Simulation summary

PET-OMat-S (machine-learned potential) gives InGaAl2N4 (P3m1) a volume of 12.2 Å^3/atom.

DFT (r2SCAN) predicts that NdS (Fm-3m) has a net spin moment of 1.77 μB per atom.